Computed values

LAK on r2SCAN geometries run on melt-quenched amorphous InGaZnO4 (quench rate 3 K/ps), O atom (bonded to 3 In and 1 Ga; 2.72 Å from the defect) at an O vacancy holding one H (charge -1; as H on metal; the missing O was bonded to 1 In, 1 Ga and 2 Zn; nearest metals Ga at 1.2 Å, Ga at 1.7 Å, Ga at 2.8 Å, Zn at 3.0 Å and In at 3.3 Å) (remark: such values missed their lab check; a learned potential made the glass; it may ionize in a larger cell; metals trap two of the electrons, and in HSE06 such forms are almost never as stable as charge +1; the sign means little, as η is near 1) finished: nuclear quadrupole coupling constant C_Q of ¹⁷O = -1.82 MHz
r2SCAN meta-GGA run on amorphous In-Zn oxide (In:Zn = 1:1), O atom (bonded to 2 In and 1 Zn; to 3 In and 1 Zn without the defect; 1.60 Å from the defect) at interstitial H (charge +1; as a hydroxyl; nearest metals In at 2.3 Å, Zn at 2.5 Å, In at 2.6 Å, In at 2.6 Å and In at 2.9 Å) (remark: such values missed their lab check; a learned potential made the glass) finished: nuclear quadrupole coupling constant C_Q of ¹⁷O = -3.66 MHz, η (EFG) = 0.63
LAK on r2SCAN geometries run on amorphous phase of In-Ga-Zn-O with 3:1:1 cation stoichiometry, O atom (bonded to 2 In and 2 Zn; 2.86 Å from the defect) at an O vacancy holding one H (charge -1; as H on metal; the missing O was bonded to 2 In and 1 Zn; nearest metals In at 1.6 Å, In at 2.1 Å, In at 2.2 Å, Zn at 2.6 Å and Zn at 3.1 Å) (remark: such values missed their lab check; a learned potential made the glass; it may ionize in a larger cell; metals trap two of the electrons, and in HSE06 such forms are almost never as stable as charge +1) finished: nuclear quadrupole coupling constant C_Q of ¹⁷O = -2.31 MHz
r2SCAN meta-GGA run on amorphous Ga-Zn mixed oxide with a molar Ga-to-Zn ratio of 2:1, O atom (bonded to 2 Ga and 2 Zn at 1.86 to 2.06 Å), no defects, quench #2 (remark: such values missed their lab check; a learned potential made the glass; the sign means little, as η is near 1) finished: nuclear quadrupole coupling constant C_Q of ¹⁷O = -2.50 MHz, η (EFG) = 0.98
LAK on r2SCAN geometries run on amorphous In-Ga oxide (In:Ga = 1:1), O atom (bonded to 2 In and 2 Ga; 3.30 Å from the defect) at interstitial H (charge +1; as a hydroxyl; nearest metals Ga at 2.4 Å, In at 2.6 Å, Ga at 2.9 Å, In at 3.0 Å and In at 3.2 Å) (remark: such values missed their lab check; a learned potential made the glass) finished: nuclear quadrupole coupling constant C_Q of ¹⁷O = 2.65 MHz
HSE06 on r2SCAN geometries run on amorphous phase of In-Ga-Zn-O with 2:1:3 cation stoichiometry, O atom (bonded to 2 In and 1 Ga; 2.87 Å from the defect) at an O vacancy holding one H (charge -1; as H on metal; the missing O was bonded to 1 In, 1 Ga and 2 Zn; nearest metals In at 1.9 Å, Ga at 1.9 Å, Zn at 2.4 Å, Zn at 2.4 Å and Zn at 3.4 Å) (remark: such values missed their lab check; a learned potential made the glass; it may ionize in a larger cell; metals trap two of the electrons, and in HSE06 such forms are almost never as stable as charge +1) finished: nuclear quadrupole coupling constant C_Q of ¹⁷O = 4.58 MHz
LAK on r2SCAN geometries run on amorphous In2O3, O atom (bonded to 3 In; 2.75 Å from the defect) at interstitial H (charge -1; as H on metal; nearest metals In at 1.7 Å, In at 2.0 Å, In at 3.0 Å, In at 3.1 Å and In at 3.1 Å) (remark: such values missed their lab check; a learned potential made the glass; usually not the lowest form at this charge; includes a lasting rearrangement of the glass) finished: nuclear quadrupole coupling constant C_Q of ¹⁷O = 4.72 MHz
LAK on r2SCAN geometries run on amorphous phase of In-Ga-Zn-O with 3:1:2 cation stoichiometry, O atom (bonded to 1 In, 1 Ga and 1 Zn; 3.66 Å from the defect) at interstitial H (charge -1; as a hydroxyl; nearest metals Zn at 2.5 Å, Ga at 2.9 Å, In at 2.9 Å, Ga at 2.9 Å and In at 3.0 Å) (remark: such values missed their lab check; a learned potential made the glass; it may ionize in a larger cell; metals trap two of the electrons, and in HSE06 such forms are almost never as stable as charge +1) finished: nuclear quadrupole coupling constant C_Q of ¹⁷O = 5.17 MHz
LAK on r2SCAN geometries run on amorphous In-Zn oxide (In:Zn = 1:3), O atom (bonded to 4 Zn; to 1 In and 3 Zn without the defect; 2.98 Å from the defect) at an O vacancy holding one H (charge +1; as H on metal; the missing O was bonded to 1 In and 3 Zn; nearest metals In at 1.9 Å, Zn at 2.0 Å, Zn at 2.0 Å, Zn at 2.3 Å and Zn at 3.4 Å) (remark: such values missed their lab check; a learned potential made the glass; includes a lasting rearrangement of the glass) finished: nuclear quadrupole coupling constant C_Q of ¹⁷O = -2.79 MHz
r2SCAN meta-GGA run on amorphous In-Ga-Zn oxide (In:Ga:Zn = 10:1:1), O atom (bonded to 3 In; 2.73 Å from the defect) at interstitial H (charge -1; as H on metal; nearest metals In at 1.9 Å, In at 2.0 Å, Ga at 2.8 Å, Ga at 3.0 Å and In at 3.1 Å) (remark: such values missed their lab check; a learned potential made the glass; usually not the lowest form at this charge) finished: nuclear quadrupole coupling constant C_Q of ¹⁷O = 4.87 MHz, η (EFG) = 0.24
r2SCAN meta-GGA run on amorphous phase of In-Ga-Zn-O with 2:1:1 cation stoichiometry, O atom (bonded to 2 In and 2 Zn; 3.93 Å from the defect) at an O vacancy holding one H (charge -1; as H on metal; the missing O was bonded to 2 In and 1 Ga; nearest metals In at 1.9 Å, Ga at 2.1 Å, In at 2.3 Å, Zn at 2.7 Å and Zn at 3.2 Å) (remark: such values missed their lab check; a learned potential made the glass; it may ionize in a larger cell; metals trap two of the electrons, and in HSE06 such forms are almost never as stable as charge +1) finished: nuclear quadrupole coupling constant C_Q of ¹⁷O = -3.84 MHz, η (EFG) = 0.77
HSE06 on r2SCAN geometries run on amorphous In-Zn mixed oxide with a molar In-to-Zn ratio of 5:1, O atom (bonded to 4 In at 2.17 to 2.31 Å) (the lower in coupling of 2 such), no defects, quench #2 (remark: such values missed their lab check; a learned potential made the glass) finished: nuclear quadrupole coupling constant C_Q of ¹⁷O = -2.55 MHz